First-principles data

Calculations on MgGaAlO<sub>4</sub> (magnesium gallium aluminum oxide) in P4<sub>1</sub>22, tetragonal with r2SCAN meta-GGA yield a mean Bader charge on magnesium atoms of 1.75 e, a mean Bader charge on gallium atoms of 1.94 e, a mean Bader charge on aluminum atoms of 2.59 e and a mean Bader charge on oxygen atoms of -1.57 e.
With r2SCAN meta-GGA, we obtain for ScFeNiGe<sub>2</sub> (scandium iron nickel germanide) in I-4m2, tetragonal a mean Bader charge on scandium atoms of 1.60 e, a mean Bader charge on iron atoms of 0.20 e, a mean Bader charge on nickel atoms of -0.35 e and a mean Bader charge on germanium atoms of -0.73 e.
With r2SCAN meta-GGA, we obtain for CoCr2Te4 in C2/m a mean Bader charge on cobalt atoms of 0.36 e, a mean Bader charge on chromium atoms of 0.96 e and a mean Bader charge on tellurium atoms of -0.57 e.
With r2SCAN+rVV10, we obtain for Rb<sub>3</sub>TaPo<sub>2</sub>S<sub>2</sub> in Fmm2, orthorhombic a mean Bader charge on rubidium atoms of 0.80 e, a mean Bader charge on tantalum atoms of 1.74 e, a mean Bader charge on polonium atoms of -0.99 e and a mean Bader charge on sulfur atoms of -1.08 e.
Calculations on alpha-Co<sub>2</sub>P<sub>2</sub>O<sub>7</sub> in P2<sub>1</sub>/c, monoclinic with r2SCAN+U yield a mean Bader charge on cobalt atoms of 1.50 e, a mean Bader charge on phosphorus atoms of 3.89 e and a mean Bader charge on oxygen atoms of -1.54 e.
Calculations on Ca3InBi2N in Immm with r2SCAN+rVV10 yield a mean Bader charge on calcium atoms of 1.39 e, a mean Bader charge on indium atoms of 0.71 e, a mean Bader charge on bismuth atoms of -1.57 e and a mean Bader charge on nitrogen atoms of -1.76 e.
Calculations on Ti<sub>2</sub>VCo<sub>3</sub> intermetallic in P-3m1, trigonal with r2SCAN meta-GGA yield a mean Bader charge on titanium atoms of 1.34 e, a mean Bader charge on vanadium atoms of 0.80 e and a mean Bader charge on cobalt atoms of -1.16 e.
Calculations on Mn5Ga3Ge2 in Cmcm with r2SCAN meta-GGA yield a mean Bader charge on manganese atoms of 0.35 e, a mean Bader charge on gallium atoms of -0.16 e and a mean Bader charge on germanium atoms of -0.63 e.
With r2SCAN+U, we obtain for CuGaAlO<sub>4</sub> (copper gallium aluminum oxide) in P4<sub>1</sub>22, tetragonal a mean Bader charge on copper atoms of 1.24 e, a mean Bader charge on gallium atoms of 1.94 e, a mean Bader charge on aluminum atoms of 2.59 e and a mean Bader charge on oxygen atoms of -1.44 e.
With r2SCAN meta-GGA, we obtain for PaCr<sub>2</sub>B<sub>6</sub> (protactinium chromium boride) in Immm, orthorhombic a mean Bader charge on protactinium atoms of 1.72 e, a mean Bader charge on chromium atoms of 0.90 e and a mean Bader charge on boron atoms of -0.59 e.
With r2SCAN meta-GGA, we obtain for CeIrPtSi<sub>2</sub> (cerium iridium platinum silicide) in P4/nmm, tetragonal a mean Bader charge on cerium atoms of 1.63 e, a mean Bader charge on iridium atoms of -1.40 e, a mean Bader charge on platinum atoms of -2.07 e and a mean Bader charge on silicon atoms of 0.92 e.
With r2SCAN+U, we obtain for K<sub>3</sub>Na<sub>3</sub>NiF<sub>8</sub> (potassium sodium nickel fluoride) in R-3m, rhombohedral a mean Bader charge on potassium atoms of 0.87 e, a mean Bader charge on sodium atoms of 0.90 e, a mean Bader charge on nickel atoms of 1.46 e and a mean Bader charge on fluorine atoms of -0.85 e.
Calculations on Sc5Ru2 in C2/c with r2SCAN meta-GGA yield a mean Bader charge on scandium atoms of 1.26 e and a mean Bader charge on ruthenium atoms of -3.16 e.
Calculations on Tl<sub>2</sub>Cu<sub>2</sub>SnS<sub>4</sub> (thallium copper tin sulfide) in Ibam, orthorhombic with r2SCAN meta-GGA yield a mean Bader charge on thallium atoms of 0.64 e, a mean Bader charge on copper atoms of 0.49 e, a mean Bader charge on tin atoms of 1.55 e and a mean Bader charge on sulfur atoms of -0.95 e.
With r2SCAN meta-GGA, we obtain for TiTaMo intermetallic in Cm, monoclinic a mean Bader charge on titanium atoms of 1.07 e, a mean Bader charge on tantalum atoms of -0.08 e and a mean Bader charge on molybdenum atoms of -0.99 e.
With r2SCAN meta-GGA, we obtain for Yb2CdO2(SO4) in P-1 a mean Bader charge on ytterbium atoms of 1.90 e, a mean Bader charge on cadmium atoms of 0.67 e, a mean Bader charge on sulfur atoms of 4.11 e and a mean Bader charge on oxygen atoms of -1.43 e.
With r2SCAN meta-GGA, we obtain for Sc<sub>4</sub>Ru<sub>5</sub>In intermetallic in P4/mmm, tetragonal a mean Bader charge on scandium atoms of 1.49 e, a mean Bader charge on ruthenium atoms of -1.28 e and a mean Bader charge on indium atoms of 0.46 e.
With r2SCAN+U, we obtain for FeSb<sub>3</sub>(PO<sub>4</sub>)<sub>4</sub> in Pm, monoclinic a mean Bader charge on iron atoms of 2.02 e, a mean Bader charge on antimony atoms of 2.14 e, a mean Bader charge on phosphorus atoms of 3.87 e and a mean Bader charge on oxygen atoms of -1.50 e.
With r2SCAN meta-GGA, we obtain for RbNbV2O8 in Pnma a mean Bader charge on rubidium atoms of 0.91 e, a mean Bader charge on niobium atoms of 2.96 e, a mean Bader charge on vanadium atoms of 2.28 e and a mean Bader charge on oxygen atoms of -1.05 e.
Calculations on Y<sub>6</sub>Ni<sub>2</sub>Sb (yttrium nickel antimonide) in Immm, orthorhombic with r2SCAN meta-GGA yield a mean Bader charge on yttrium atoms of 1.09 e, a mean Bader charge on nickel atoms of -2.17 e and a mean Bader charge on antimony atoms of -2.21 e.
With r2SCAN+rVV10, we obtain for C4H8AgNO3S2 in P21/c a mean Bader charge on silver atoms of 0.48 e, a mean Bader charge on carbon atoms of -0.10 e, a mean Bader charge on oxygen atoms of -0.58 e, a mean Bader charge on nitrogen atoms of 0.87 e, a mean Bader charge on hydrogen atoms of 0.09 e and a mean Bader charge on sulfur atoms of 0.06 e.
With r2SCAN meta-GGA, we obtain for La<sub>8</sub>RuIr<sub>2</sub>Pt intermetallic in P2/m, monoclinic a mean Bader charge on lanthanum atoms of 1.11 e, a mean Bader charge on ruthenium atoms of -2.12 e, a mean Bader charge on iridium atoms of -2.29 e and a mean Bader charge on platinum atoms of -2.17 e.
With r2SCAN meta-GGA, we obtain for Au3In2Sn in P21/m a mean Bader charge on gold atoms of -0.75 e, a mean Bader charge on indium atoms of 0.76 e and a mean Bader charge on tin atoms of 0.74 e.
Calculations on NiCrTeO<sub>6</sub> in P-31c, trigonal with r2SCAN+U yield a mean Bader charge on nickel atoms of 1.44 e, a mean Bader charge on chromium atoms of 2.08 e, a mean Bader charge on tellurium atoms of 3.42 e and a mean Bader charge on oxygen atoms of -1.16 e.
With r2SCAN+rVV10, we obtain for TlCaGeCl<sub>5</sub> in C2/c, monoclinic a mean Bader charge on thallium atoms of 0.77 e, a mean Bader charge on calcium atoms of 1.61 e, a mean Bader charge on germanium atoms of 1.17 e and a mean Bader charge on chlorine atoms of -0.71 e.
Calculations on NaBeScTe<sub>3</sub> (sodium beryllium scandium telluride) in Cmcm, orthorhombic with r2SCAN+rVV10 yield a mean Bader charge on sodium atoms of 0.87 e, a mean Bader charge on beryllium atoms of 1.53 e, a mean Bader charge on scandium atoms of 1.70 e and a mean Bader charge on tellurium atoms of -1.37 e.
Calculations on K<sub>3</sub>Ag<sub>3</sub>As<sub>2</sub> (potassium silver arsenide) in R-3m, rhombohedral with r2SCAN+rVV10 yield a mean Bader charge on potassium atoms of 0.77 e, a mean Bader charge on silver atoms of -0.14 e and a mean Bader charge on arsenic atoms of -0.95 e.
Calculations on Y2RuGe in Amm2 with r2SCAN meta-GGA yield a mean Bader charge on yttrium atoms of 1.55 e, a mean Bader charge on ruthenium atoms of -1.71 e and a mean Bader charge on germanium atoms of -1.38 e.
With r2SCAN meta-GGA, we obtain for BaRh<sub>2</sub>(P<sub>2</sub>O<sub>7</sub>)<sub>2</sub> in P-1, triclinic a mean Bader charge on barium atoms of 1.71 e, a mean Bader charge on rhodium atoms of 1.57 e, a mean Bader charge on phosphorus atoms of 3.87 e and a mean Bader charge on oxygen atoms of -1.45 e.
With r2SCAN meta-GGA, we obtain for La5NiSn2 in Pbam a mean Bader charge on lanthanum atoms of 1.13 e, a mean Bader charge on nickel atoms of -1.80 e and a mean Bader charge on tin atoms of -1.91 e.
Calculations on C<sub>2</sub>H<sub>8</sub>Br<sub>3</sub>CuNO in P-1, triclinic with r2SCAN+rVV10 yield a mean Bader charge on nitrogen atoms of -1.14 e, a mean Bader charge on hydrogen atoms of 0.29 e, a mean Bader charge on copper atoms of 0.84 e, a mean Bader charge on carbon atoms of 0.39 e, a mean Bader charge on oxygen atoms of -1.18 e and a mean Bader charge on bromine atoms of -0.53 e.
With r2SCAN+U+rVV10, we obtain for WOI<sub>3</sub> in P4<sub>2</sub>/mnm, tetragonal a mean Bader charge on tungsten atoms of 2.02 e, a mean Bader charge on oxygen atoms of -1.14 e and a mean Bader charge on iodine atoms of -0.29 e.